When beta-GaAlO₃ (C2/m, #12) is calculated with DFT-PBE, the energy of mixing from Al2O3 and Ga2O3 in the C2/m structure is -6.753 meV/atom.